DFT results

Na₅FBr₄ in I4/mmm, tetragonal by SevenNet-0 (machine-learned potential) => lowest optical phonon at the zone centre (negative if imaginary) -99.32 cm⁻¹
Nb₂SrBaO₆ in P4/mmm, tetragonal by SevenNet-l3i5 (machine-learned potential) => lowest optical phonon at the zone centre (negative if imaginary) 58.81 cm⁻¹
AlFe₂V in Fm3̄m, cubic by PET-OMat-S (machine-learned potential) => lowest optical phonon at the zone centre (negative if imaginary) 236.8 cm⁻¹
LiAsI₄ in C2/m, monoclinic by PBEsol+D3 => lowest optical phonon at the zone centre (negative if imaginary) 54.60 cm⁻¹
ScSi2TaO8 in I-4m2 by MACE-MPA-0 (machine-learned potential) => lowest optical phonon at the zone centre (negative if imaginary) 151.7 cm⁻¹
ordered Sc₀.₇₅In₀.₂₅N in Pm3̄m, cubic, at 20 GPa by DFT (r2SCAN) => lowest optical phonon at the zone centre (negative if imaginary) 174.3 cm⁻¹
K2NiF4-type ZrBa₂S₄, -0.5% biaxial strain in the (001) plane by PET-OMAD-S (machine-learned potential) => lowest optical phonon at the zone centre (negative if imaginary) 54.30 cm⁻¹
Ba2ScTaO6 in P4/mmm, +1.5% biaxial strain in the (110) plane by DFT-PBE => lowest optical phonon at the zone centre (negative if imaginary) -142.6 cm⁻¹
InTaO₂ in P6̄m2, hexagonal by PW91 => lowest optical phonon at the zone centre (negative if imaginary) 35.99 cm⁻¹
Al₄Sr in I4/mmm, tetragonal, +1.5% uniaxial strain along [001] by DFT-PBE => lowest optical phonon at the zone centre (negative if imaginary) 69.36 cm⁻¹
Al₁₀WNb in R3̄, rhombohedral by PET-OMAD-S (machine-learned potential) => lowest optical phonon at the zone centre (negative if imaginary) 129.1 cm⁻¹
HgCdSSe in R3m, rhombohedral, +2.4% uniaxial strain along [0001], other dimensions held by PET-OMAD-S (machine-learned potential) => lowest optical phonon at the zone centre (negative if imaginary) 27.75 cm⁻¹